Computed values

formula, case, method, remark, greatest force pulling the Cl back [eV/Å], rise of the Cl at the greatest force [Å], angle of its flight from the normal (as the Cl comes clear) [degrees], kinetic energy of its lateral motion (as the Cl comes clear) [eV], kinetic energy of the slab (as the Cl comes clear) [eV], largest displacement in the slab (as the Cl comes clear) [Å]
Si(100)-(2×1):H surface (one H per dimer atom) after substitution of Cl for H at 1.7 sites/nm², "recoil ejection of Cl from the surface, 5.013 eV primary knock-on atom Cl in the topmost position, 1 Cl–Si bond to the slab, directed along the normal toward vacuum, 1.18 nm² cell, 0 K, one simulation", r2SCAN molecular dynamics, -, 2.59, 0.60, 18, 0.06, 0.32, 0.27
Cl/Ru(0001) at a coverage of 7.9 atoms/nm², "recoil ejection of Cl from the surface, T = 0 K, cell area A = 0.76 nm², E_recoil = 3.513 eV, outward and ⊥ surface, outermost Cl bound to 3 substrate Ru atoms, single trajectory", r2SCAN molecular dynamics, -, 1.90, 0.58, 11, 0.02, 0.12, 0.30
"α-quartz SiO2(0001) with 9.7 geminal silanols per nm², then modified (OH replaced by Cl: 0.7 per nm²)", "recoil ejection of Cl from the surface, 6.31 eV primary knock-on atom Cl in the topmost position, 1 Cl–Si bond to the slab, directed along the normal toward vacuum, 1.44 nm² cell, 0 K, one simulation", r2SCAN molecular dynamics, -, 2.93, 0.81, 24, 0.15, 0.25, 0.60
bare TiN(100) + 1.4 Cl/nm², "recoil ejection of Cl from the surface, 4.477 eV primary knock-on atom Cl in the topmost position, 1 Cl–Ti bond to the slab, directed along the normal toward vacuum, 0.71 nm² cell, 0 K, one simulation", r2SCAN molecular dynamics, the fragment may still share charge with the slab where its flight was stopped, 1.75, 0.50, 0, 0.00, 0.20, 0.14
Cl/W(110) at a coverage of 4.7 atoms/nm², "recoil ejection of Cl from the surface, T = 0 K, cell area A = 0.85 nm², E_recoil = 4.457 eV, outward and ⊥ surface, outermost Cl bound to 3 substrate W atoms, single trajectory", r2SCAN molecular dynamics, -, 2.00, 0.68, 4, 0.00, 0.09, 0.12
"(100)-oriented Si₀.₅Ge₀.₅ (2×1 reconstruction, starting termination of one H per dimer atom, subsequent HCl uptake of 1.6 nm⁻²)", "recoil ejection of Cl from the surface, 4.934 eV primary knock-on atom Cl in the topmost position, 1 Cl–Si bond to the slab, directed along the normal toward vacuum, 1.22 nm² cell, 0 K, one simulation", r2SCAN molecular dynamics, -, 2.53, 0.60, 14, 0.04, 0.37, 0.24
"β-Si3N4(0001) with 6.0 NH2 and 6.0 NH per nm², then modified (NH2 replaced by Cl: 0.7 per nm²)", "recoil ejection of Cl from the surface, kick along the outward normal to the Cl atom, which has 1 Cl-Si bond to the surface and lies 0.48 Å below the highest atom, 1.50 nm² cell at 0 K, one trajectory after a recoil of 6.45 eV", r2SCAN molecular dynamics, the fragment may still share charge with the slab where its flight was stopped, 2.16, 0.59, 8, 0.05, 0.30, 0.29